La3AsS3 (#161), neutral vacant S site by r2SCAN meta-GGA => change of the net moment by a vacancy 0.00 μB
K40BiCu7O16Se8 (#42) by HSEsol => net moment 0.00 μB per atom
Ag2CdSiSe3S (#8) by r2SCAN+rVV10 => volume 24.3 Å³ per atom
HoPdSb (P63mc) by r2SCAN meta-GGA => volume 22.2 Å³ per atom
LiLu2I3 (#139) by r2SCAN meta-GGA => density 6.52 g/cm³, energy above competing phases 136 meV/atom, cohesive energy 3.36 eV/atom
LuTa3O9 (#26) by r2SCAN meta-GGA => volume 12.9 Å³ per atom
NaRuSi (#129) by r2SCAN meta-GGA => volume 19.4 Å³ per atom
ReSiB (#107) by r2SCAN meta-GGA => density 11.40 g/cm³, energy above competing phases 303 meV/atom, cohesive energy 6.25 eV/atom, states at Fermi level 0.07 per eV per atom
CaMg2AsP (P21/c) by HSE06 with spin-orbit coupling where it matters, at 300 K => density-of-states mass of the holes in HSE06 0.52 mₑ
Cs2Rh2PtGe3 (#63) by DFT (PBEsol) => shear modulus 16 GPa, Young's modulus 43 GPa
ThPt3 (#194) by DFT (PBEsol) => volume 18.3 Å³ per atom
RaHfN2 (#129) by r2SCAN meta-GGA => shear modulus 42 GPa, Young's modulus 111 GPa